Computed values

Within AM05, Li₄SO₃H₄ [Pm, monoclinic] (remark: doubtful: the cell and its end members may not have kept one structure) is found to have an enthalpy of mixing ΔH_mix from the Ama2 end members LiOH and LiSH of 29.34 meV/atom.